{"formula": "ferroelectric Pca2_1 HfO₂(001) film sandwiched between Pt(111) electrodes under short-circuit conditions", "case": "8 cation planes thick, fcc Pt strained to fit the film, abrupt single-domain model, polarization counted from cubic fluorite, planes counted from the interface that the polarization points away from", "xc": "r2SCAN+rVV10", "remark": "not checked against measurements; the electrode is strained by up to 6.2%; an electrode reconstructed", "mean QTAIM charge of the cations in cation plane 7 [e]": 2.66, "mean QTAIM charge of the cations in cation plane 8 [e]": 2.49}
{"formula": "4H-silicon carbide", "sg": "P6₃mc", "case": "Ti interstitial (Tiᵢ), total magnetic moment 3 μB for q = +1 and 2 μB for q = 0", "xc": "HSE", "remark": "the spin is unsure", "configuration coordinate displacement ΔQ for the +1/0 transition [amu^½ Å]": 0.75, "maximum ionic displacement between the +1 and 0 charge states [Å]": 0.06}
{"formula": "the gas-phase dissociative ionization e⁻ + SbF2 → SbF⁺ + F + 2 e⁻", "xc": "CCSD(T)//ωB97X-D3(BJ)", "remark": "not checked against measurements", "0 K thermochemical threshold energy [eV]": 13.11}
{"formula": "beta-silicon nitride", "case": "Hf atom occupying a Si lattice site (Hf(Si)), charge -1, spin 1/2, about Cs symmetry, nucleus: Si with 4 N at 1.68 to 1.78 Å, 2.9 Å from the atom with the most spin, mean of 2 alike", "xc": "HSE", "remark": "the isotropic part lacks core polarization", "smallest-magnitude principal value of the ²⁹Si hyperfine tensor [MHz]": 7.70, "²⁹Si principal hyperfine coupling constant (intermediate in magnitude) [MHz]": 8.07, "²⁹Si HF tensor principal value Aii (largest in magnitude) [MHz]": -11.5}
{"formula": "gas-phase dissociative ionization e⁻ + Si2Me6 → SiMe3⁺ + SiMe3 + 2 e⁻", "xc": "B2GP-PLYP-D3(BJ)//ωB97X-D3(BJ)", "remark": "not checked against measurements", "0 K thermochemical threshold energy [eV]": 9.54}
{"formula": "SrTiO₃ in its perovskite form", "case": "(111) film at -0.5% biaxial strain, space group P1, pseudocubic axes a ≤ b ≤ c, single domain at 0 K and fixed strain", "xc": "GGA-PBEsol", "remark": "the same calculation in r2SCAN+rVV10 missed its lab check; a very soft mode makes the permittivity uncertain normal to the film; functionals disagree over twofold along one direction; functionals disagree on whether it's polar; the cell is polar, so this may be a frozen ferroelectric's response; its symmetry isn't settled; omits the quantum motion that keeps real SrTiO3 non-polar", "smallest principal value of the zero-frequency dielectric tensor": 285, "intermediate principal static dielectric constant": 434, "static dielectric constant κ along the highest-permittivity principal axis": 1290}
{"formula": "antipolar orthorhombic (Pbca) HfO2 with Ca on 3.12% of the cation sites and compensating vacancies on 1.56% of the O sites", "case": "clamped to the polar phase's (111) plane at -3% biaxial strain, in its own lowest orientation, one quasi-random Hf31CaO63 cell", "xc": "HSE06 on r2SCAN+rVV10 geometries", "remark": "not checked against measurements", "energy above the polar Pca2_1 film [meV per formula unit]": -24.1}
{"formula": "the intermediate in the aqueous cleavage of the Si-Cl bond of Si(OH)3-Cl by HF2⁻", "case": "3 further explicit waters, etchant at 1 mol/L, associative path; at this point: adduct", "xc": "B3LYP-D4/C-PCM", "silicon–chlorine separation along the bond to the leaving group [Å]": 2.406, "Si-F bond length (entering group) [Å]": 1.711, "bond angle between the newly attached and departing groups [°]": 177}
{"formula": "amorphous Ta₂O₅ with 4.7 OH/nm²", "case": "inhibitor layer of bis(dimethylamino)dimethylsilane (bound by SiMe2(NMe2)2 + H* → SiC4H12N* + C2H7N), lateral cell area 1.27 nm², 0.8 molecules per square nanometre", "xc": "r2SCAN+rVV10", "remark": "one patch of a glass that a learned potential made; the slab has a lower form", "average silicon–oxygen distance for the bonds that attach the adsorbate to the surface [Å]": 1.63, "Bader charge of the largest adsorbed moiety of a molecule, averaged over the molecules [e]": 0.92, "change in the surface-normal dipole moment per cell compared with the uninhibited surface, positive if its positive end is on the vacuum side [e Å]": 0.18}
{"formula": "PbTiO₃ in its perovskite form", "case": "(001)-oriented film under +2% biaxial strain, Amm2 phase, pseudocubic axes with a ≤ b", "xc": "DFT-LDA", "remark": "not checked against measurements", "polar displacement parallel to a averaged over titanium sites [Å]": 0.197, "average polar displacement of Ti along b [Å]": 0.197, "average Ti polar off-centering along c [Å]": 0.000}
{"formula": "sinoite (disilicon dinitride oxide)", "case": "vacancy-C pair (v(O)–C(N)), charge -1, atom: C with 3 Si at 1.75 to 1.76 Å, part of the defect", "xc": "HSE06 ΔSCF on r2SCAN geometries", "remark": "such values missed their lab check", "C 1s core-level shift with respect to C_N in the -1 charge state [eV]": 0.12}
{"formula": "Sn substituting for In, with H added, near the a-Al₂O₃/a-In₃GaZn₂O₈ interface", "case": "0.0 Å from interface 1 on the amorphous Al₂O₃ side", "xc": "HSE", "remark": "one site in one model; one charge is only metastable; the glass itself may hold the carrier; this method missed its lab check", "(+2/0) charge transition level above the a-In₃GaZn₂O₈ VBM [eV]": 2.91, "(+1/0) charge transition level above the a-In₃GaZn₂O₈ VBM [eV]": 2.33}
{"formula": "Re at the bcc Mo Σ13 (510)[001] symmetric tilt boundary", "case": "A = 0.76 nm² per solute", "xc": "r²SCAN", "remark": "not checked against measurements", "E_seg^FS (substitutional site in bulk Mo → as-cleaved surface site, negative = bound) [eV]": -0.06}
{"formula": "outdiffusion of atomic carbon at the aluminum/nickel-terminated NiAl(110) surface", "case": "C coverage 1.4 nm⁻², lowest-energy subsurface site (depth ≤ 2.15 Å) → lowest-energy adsorption site", "xc": "r2SCAN+rVV10 on rescaled rev-vdW-DF2 geometries", "remark": "not checked against measurements", "zero-point-exclusive overall barrier height [eV]": 0.04}
{"formula": "otherwise hydrogen-terminated Si(001) 2x1 surface", "case": "reaction PH3(g) → PH2* + H* (dissociative adsorption) at neighbouring atoms of two dimers in one row (bare Si and bare Si), in-plane supercell area 2.36 nm²", "xc": "ωB97M-V//r2SCAN+rVV10", "remark": "not checked against measurements", "energy of adsorption before reaction, with negative values for bound states [eV]": -1.18, "reaction energy relative to the separated reactants [eV]": -2.92}
{"formula": "a-InGaZnO₄", "case": "O atom (bonded to 1 In, 1 Ga and 2 Zn; 3.50 Å from the defect) at an O vacancy (charge 0; the missing O was bonded to 1 Ga and 3 Zn; nearest metals Ga at 1.5 Å, Zn at 1.5 Å, Zn at 2.6 Å, Zn at 2.7 Å and Ga at 3.6 Å)", "xc": "r²SCAN", "remark": "not checked against measurements; a learned potential made the glass; with the core hole its sign may differ", "initial-state O 1s core-level shift (CLS) from the mean O binding energy in the defect-free film [eV]": 0.76, "initial-state chemical shift of the O 1s XPS binding energy from the same atom's defect-free value [eV]": 0.21}
{"formula": "clean (111) surface of copper in comparison with amorphous SiO₂ bearing 4.1 OH per square nanometer", "case": "initial uptake of HfCl4 after the inhibitor trimethoxy(phenyl)silane (100 Pa; a layer with a one-molecule gap in each cell wherever it stays), under 10 Pa of precursor", "xc": "transition-state theory on r2SCAN+rVV10 (no better than guessing on published processes)", "remark": "this method missed its lab check on sticking probabilities; first steps on ideal surfaces, not a film's selectivity; one patch of a glass that a learned potential made; the limits are for a further step that takes 1 s or no time; the slab has a lower form; this approach missed its lab check on selectivity", "lower limit of log10 of the uptake-rate ratio Cu(111)/SiO₂ at 150 °C": -3.0, "lower limit of log10 of the uptake-rate ratio Cu(111)/SiO₂ at 250 °C": -5.5, "lower limit of log10 of the uptake-rate ratio Cu(111)/SiO₂ at 350 °C": -7.1, "upper estimate of log10 of the uptake rate on Cu(111) relative to SiO₂ at 150 °C": 0.0, "upper estimate of log10 of the uptake rate on Cu(111) relative to SiO₂ at 250 °C": 0.0, "upper estimate of log10 of the uptake rate on Cu(111) relative to SiO₂ at 350 °C": 0.0}
{"formula": "gaseous ZnEt(SiMe3)⁺", "case": "doublet, cation of: ethyl(trimethylsilyl)zinc", "xc": "ωB97X-D3(BJ)", "zinc–carbon distance (centre to ligand) [Å]": 2.042, "Zn–Si distance [Å]": 2.535, "C–Zn–Si interatomic angle [°]": 180}
{"formula": "bare W(110)", "case": "reaction Si(nPr)(OMe)3 → Si(nPr)(OMe)2* + OMe* (Si(nPr)(OMe)3 = trimethoxy(propyl)silane), 1.13 nm² cell", "xc": "optB88-vdW//r2SCAN+rVV10", "remark": "not checked against measurements", "reaction energy with the products still adsorbed and the surface annealed, referenced to the separated reactants [eV]": -2.72}
{"formula": "hexagonal La2O3", "sg": "P-3m1", "case": "Mn on La's site, in its lowest form at each charge", "xc": "HSE", "remark": "not checked against measurements", "ε(2+/0) − Ev [eV]": 1.46, "pressure coefficient of the (+2/0) charge transition level with respect to the valence band edge [meV/GPa]": -28, "d[EC − ε(+2/0)]/dP [meV/GPa]": 33}
{"formula": "dissociation of adsorbed CH₃N(CH₃)CHCH(CH₃)O into adsorbed CH₃CHCHN(CH₃)CH₃ and O on the Ni/Si-terminated NiSi(111) surface", "xc": "r2SCAN+rVV10//rev-vdW-DF2", "remark": "not checked against measurements", "reaction energy with each species adsorbed separately [eV]": -1.15}
{"formula": "La substituting for Hf at the 180° domain wall on (010) in ferroelectric orthorhombic (Pca2_1) HfO₂", "case": "tetragonal order reversed and polar layers in registry across the DW (local Pbca structure), defect charge -1, site (0, 0, 0) of the nonpolar reference cell, 1 defect/53 Å² of DW, DW propagation by O displacement across the cation plane", "xc": "LDA on r2SCAN+rVV10 geometries", "remark": "not checked against measurements", "barrier to domain-wall motion in the defect-free reference, same wall area [eV]": 0.840}
{"formula": "low-cristobalite SiO₂(101) with 4.9 single silanol groups per square nanometre", "case": "reaction O-Mg(C5H5)* + H2O + H2O → O-Mg(OH)* + CpH + H2O (co-reactant's ligand exchange; following O-H* + MgCp2 → O-Mg(C5H5)* + CpH; the grafted Mg is bonded to one O and one OH of the surface), in-plane supercell area 1.63 nm²", "xc": "transition-state theory on r2SCAN+rVV10", "remark": "this method missed its lab check on barriers; the products lie above the transition state", "common logarithm of the rate constant in s⁻¹ for the adsorbed reactant to cross the barrier at 100 °C": -1.7, "common logarithm of the rate constant in s⁻¹ for the adsorbed reactant to cross the barrier at 200 °C": 1.2, "common logarithm of the rate constant in s⁻¹ for the adsorbed reactant to cross the barrier at 300 °C": 3.2, "common logarithm of the rate constant in s⁻¹ for the adsorbed reactant to cross the barrier at 400 °C": 4.5}
{"formula": "polar Pca2_1 ZrO₂(001) slab between the N faces of two VN(111) electrodes shorted together", "case": "8 cation layers thick, rock-salt VN strained to match the film, abrupt interfaces, single domain, polarization referenced to cubic fluorite, layers numbered from the interface the polarization points away from", "xc": "r2SCAN+rVV10", "remark": "not checked against measurements; the electrode is strained by up to 5.0%; an electrode reconstructed", "DOS at the Fermi level in cation layer 1 [per eV per cation]": 0.0069, "DOS at the Fermi level in cation layer 2 [per eV per cation]": 0.00033, "DOS at the Fermi level in cation layer 3 [per eV per cation]": 2.2e-05, "DOS at the Fermi level in cation layer 4 [per eV per cation]": 1.9e-06, "DOS at the Fermi level in cation layer 5 [per eV per cation]": 9.1e-06, "DOS at the Fermi level in cation layer 6 [per eV per cation]": 0.00012}